ZnAl₂B₂ON₄ (P2₁) / DFT-r2SCAN / formation enthalpy: -1.4 eV/atom
ScNiZn₃Bi₄ (P1) / r2SCAN+rVV10 / formation enthalpy: -0.2 eV/atom